otherwise clean pseudomorphic Si0.5Ge0.5(001)-2×1 on Si (−2.0% in-plane strain), reaction SiH2CH3* → SiH(CH3)* + H* (decomposition of an adsorbed fragment; the group's H moves to a surface Si atom that is three or more bonds from its site, and its Si atom bonds to a surface Ge atom that is two bonds from its site) at the two atoms of one dimer (Si-SiH2CH3 and Si-H), 2.36 nm² cell | rev-vdW-DF2//r2SCAN+rVV10 (remark: not checked against measurements; one random arrangement of the alloy) | reaction energy (to the product, at the best site found): -0.31 eV
SiMe3(NMe2) adsorbed on hydroxylated monoclinic HfO2(-111), with 2.3 terminal OH and 2.3 bridging OH per nm², coverage 0.76 per nm², intact | ωB97M-V//r2SCAN+rVV10 (remark: not checked against measurements) | adsorption energy (negative if bound): -1.33 eV
bare Mo(110) surface, reaction [C5H4N]* + Hf(NMe2)4 → NMe2* + [C5H4N]Hf(NMe2)3* (Hf(NMe2)4 = tetrakis(dimethylamido)hafnium) at a full inhibitor layer of pyridine (bound by pyridine → C5H4N* + ½ H2; 4.6 per nm²), 1.54 nm² cell, gas at 10 Pa | transition-state theory on r2SCAN+rVV10 (remark: not checked against measurements; a structure isn't fully relaxed; from a constrained structure, not a true saddle; the final products' energy is unknown; with estimated vibrations) | log10 of the net rate per site in s⁻¹, ignoring competing reactions (150 °C): -39.0 | log10 of the net rate per site in s⁻¹, ignoring competing reactions (250 °C): -32.8 | log10 of the net rate per site in s⁻¹, ignoring competing reactions (350 °C): -28.5
an adlayer of CH3 on Mo/Si-terminated tetragonal MoSi2(110), 1.25 nm² cell | r2SCAN+rVV10//rev-vdW-DF2 (remark: not checked against measurements; the surface itself rearranges; at best metastable in rev-vdW-DF2; a forced packing, past saturation) | mean adsorption energy per adsorbate (negative if bound) (12.8 per nm²): -1.03 eV
amorphous InGaZnO4 with a low mass density of 5.53 g cm⁻³, In atom (with a share of the trapped electrons; neighbours O at 2.09, 2.12, 2.14 and 2.23 Å; nearest metal In at 2.77 Å; 5.63 Å from the defect) at interstitial H (charge -1; as a hydroxyl; nearest metals Zn at 2.4 Å, Zn at 2.4 Å, Ga at 2.5 Å, In at 2.9 Å and Ga at 2.9 Å) | LAK ΔSCF on r2SCAN geometries (remark: not checked against measurements; a learned potential made the glass; metals trap two of the electrons, and in HSE06 such forms are almost never as stable as charge +1; includes a lasting rearrangement of the glass; without the cell's charged background, about 0.2 eV higher per unit of positive charge) | core-level In 3d binding-energy shift (relative to its element's mean in the defect-free film): -0.29 eV
a-Si3N4 slab terminated by NH2 (4.3 nm⁻²) and NH (4.3 nm⁻²), reaction [C5H7O2]* + MoO2Cl2 → Cl* + [C5H7O2]MoO2Cl at a full inhibitor layer of acetylacetone (enol) (bound by Hacac + NH2* → C5H7O2* + NH3; 3.4 per nm²), less one molecule per cell,, 1.16 nm² cell, gas at 10 Pa | transition-state theory on ωB97M-V//r2SCAN+rVV10 (remark: not checked against measurements; its edge-sharing tetrahedra may be unusually reactive; one patch of a glass that a learned potential made; the slab has a lower form; with estimated vibrations) | log10 of the net rate per site in s⁻¹, ignoring competing reactions (250 °C): -17.8 | log10 of the net rate per site in s⁻¹, ignoring competing reactions (400 °C): -14.1 | log10 of the net rate per site in s⁻¹, ignoring competing reactions (550 °C): -11.8
N diffusion into the stepped Ir(211) surface, 1.4 N atoms/nm², from its most stable site on the surface to that up to 2.15 Å deep | rev-vdW-DF2 + harmonic transition-state theory | log10 of the rate constant in s⁻¹ (200 °C): -12.8 | log10 of the rate constant in s⁻¹ (300 °C): -8.3 | log10 of the rate constant in s⁻¹ (400 °C): -5.2
scandium trialuminide [Pm-3m, no. 221], In_Sc defect | DFT-r2SCAN (remark: not checked against measurements) | formation energy relative to that of In's most stable site (extreme Al-rich limit, where a native defect costs no energy): 0.68 eV | formation energy relative to that of In's most stable site (extreme Sc-rich limit, where a native defect costs no energy): 4.14 eV | formation energy relative to that of In's most stable site (chemical potentials midway between their two extremes): 2.41 eV
gas-phase dissociative ionization e⁻ + AcOtBu → (CH3)3COC(O)CH2⁺ (rearranged) + H + 2 e⁻, parent molecule: tert-butyl acetate | r2SCAN-D4//ωB97X-D3(BJ) | thermochemical threshold energy at 0 K: 11.91 eV
Σ11 (110) twist grain boundary in bcc W | LAK + Landauer transport (remark: the same calculation in r2SCAN missed its lab check) | specific resistance: 2.25 fΩ m² | mean electron reflection probability: 61.1 % | Landauer conductance per area: 0.2717 ×10¹⁵ S/m²
cleavage of the CH2ICH2–H bond in gas-phase C2H5I, parent molecule: iodoethane | r2SCAN-D4//ωB97X-D3(BJ) (remark: not checked against measurements) | bond dissociation energy at 0 K: 3.81 eV
isolated neutral Fe–Co atom pair, lowest electronic state found, classical scattering by the repulsive part of the potential, by centre-of-mass energy | scalar-relativistic PBE0 (remark: not checked against measurements) | momentum-transfer cross section (at 100 eV): 2.96 Å² | momentum-transfer cross section (at 300 eV): 1.87 Å² | momentum-transfer cross section (at 1000 eV): 1.03 Å² | momentum-transfer cross section (at 3000 eV): 0.550 Å²